Simulation summary

r2SCAN+U gives La17GdCu6O36 (space group Cm) an incompressibility of 128 GPa.
r2SCAN+rVV10 gives InOCl (space group R3m) a density of 5.19 g/cm^3, an energy above the convex hull of competing phases of 146 meV per atom and a cohesive energy Ec of 3.84 eV/atom. In experiments on InOCl (Pmmn), the density is 4.64 g/cm³.
r²SCAN gives LiPt (space group R-3m) a G of 55 GPa and a Young modulus of 143 GPa.
r2SCAN+rVV10 predicts that the Cu4Zn(001) surface (space group I4/mmm) has a surface energy of 1.80 J/m^2.
r2SCAN+rVV10 predicts that PtSiS (space group P213) has a total magnetic moment per atom of 0.00 μB/atom.
r²SCAN gives TaMn6RuAs2 (space group P4mm) an average volume per atom of 14.7 Å^3/atom.
r²SCAN gives Na3Ti3Mo4Si4N16 (space group P3m1) an average volume per atom of 10.6 Å^3/atom.
r²SCAN gives CuSc7Zr8N16 (space group Cm) a ΔHf of -1.95 eV/atom.
r²SCAN gives Co2PdPt (space group P4/mmm) an average volume per atom of 13.3 Å^3/atom.
r²SCAN predicts that the La6Nd4Ir23(201) surface (space group C2/m) (slab: large) has a ΔE_N* (r2SCAN) of -1.38 eV, a ΔE_O* (r2SCAN) of -1.08 eV and a r²SCAN adsorption energy difference ΔE_N* − ΔE_O* of -0.30 eV.
HSE gives Ba8Ti4O15(O2) (space group P1) a theoretical smallest direct band-gap energy Eg,dir of 5.82 eV and a theoretical E_gap with SO coupling of 5.76 eV.
r²SCAN predicts that LuV6S8 (space group P-3m1) has a density of 4.70 g/cm^3, an energy above the convex hull of competing phases of 34 meV per atom and a cohesive energy Ec of 5.18 eV/atom.